{"formula": "an As vacancy near the interface of Al2O3 on In-terminated InAs(001)", "case": "2.0 Å into the InAs from interface 1, the upper cation-terminated (001) face of InAs against Al2O3, at a site bonded to 4 In", "xc": "HSE", "remark": "one site in one model; a metastable level; a nearby site is lower; a lower state of another sort isn't counted; includes a wider rearrangement of the stack; the defect moves or rebonds away from this site; not converged with the cell's size; this method missed its lab check", "Fermi level position above the InAs VBM where the stable charge state changes between +2 and +1 [eV]": 0.03, "Ec − E(+2/+1), InAs [eV]": 0.22, "trap energy ET − EV for the +2/+1 transition, with respect to the a-Al₂O₃ valence band [eV]": 2.37, "EC − Et (+2/+1, a-Al₂O₃) [eV]": 3.07}